gas-phase dissociative ionization e⁻ + Zr(OiPr)3 → Zr(OiPr)2 + OiPr⁺ (rearranged) + 2 e⁻ by ωB97M-V//ωB97X-D3(BJ) (remark: not checked against measurements; a ground state's spin is unsure; spin-contaminated) → thermochemical threshold at 0 K 10.75 eV